Computed values

1. Sr3Be2P2F4 in I4/mmm, temperature: 300: Boltzmann equation in PBEsol directionally averaged lattice thermal conductivity κl at 300 K from the phonon BTE with PBEsol force constants 7.10 W/m·K
2. ScBr2 in P-3m1: r2SCAN+rVV10 net magnetic moment μ 0.0 μB per atom
3. Be3As2 in Pn-3m: r2SCAN+rVV10 theoretical Kane energy at the minimum direct band gap 0.70 eV
4. LiYRuH6 in F-43m: DFT-r2SCAN dh 0.0 pC/N, maximum shear-mode piezoelectric charge coefficient 6.4 pC/N, largest squared coupling factor of the thickness-shear mode 1.6 %